Computed values

- monoclinic Mo2NiAs in C2/m, (1 1 0) face: r2SCAN r²SCAN adsorption energy of O -1.14 eV, r²SCAN adsorption energy of N -1.12 eV, r²SCAN adsorption energy difference ΔE_N* − ΔE_O* 0.015 eV
- ScRu2Sb in Fm-3m, (110) surface: r2SCAN r²SCAN adsorption energy of O -0.862 eV
- rhombohedral PtTe in R-3m, (0001) face: r2SCAN r²SCAN adsorption energy of O 2.18 eV, r²SCAN adsorption energy of OH 0.92 eV, r²SCAN adsorption energy difference ΔE_O − ΔE_OH 1.27 eV
- TaMoB2 in Amm2, (111) surface, slab: large: r2SCAN r²SCAN adsorption energy of O -1.38 eV
- trigonal V2Mn4Al3 in P-3m1, (10-13) face: r2SCAN r²SCAN adsorption energy of O -2.226 eV
- CaAgBi2 in P4/nmm, (001) surface: r2SCAN r²SCAN adsorption energy of O -0.025 eV, r²SCAN adsorption energy of OOH 2.55 eV, r²SCAN adsorption energy difference ΔE_O − ΔE_OOH -2.58 eV
- orthorhombic Ag2SiTe2Se in Imm2, (0 1 0) face, slab: large: r2SCAN r²SCAN adsorption energy of O 0.204 eV
- La3Zn4Ga4 in Immm: r2SCAN r²SCAN adsorption energy of O -2.427 eV
- hexagonal CaPd5 in P6/mmm, (10-10) face: r2SCAN r²SCAN adsorption energy of O -0.15 eV, r²SCAN adsorption energy of CO -1.91 eV, r²SCAN adsorption energy difference ΔE_O − ΔE_CO 1.754 eV
- half-Heusler HfCoBi in F-43m, (1 0 0) face, slab: large: r2SCAN r²SCAN adsorption energy of O -1.273 eV
- orthorhombic Sc4Co3Pt in Pmmm, (0 0 1) face: r2SCAN r²SCAN adsorption energy of O -2.539 eV
- tetragonal Ti5GeSi2 in I4/mcm, (0 0 1) face: r2SCAN r²SCAN adsorption energy of O -2.999 eV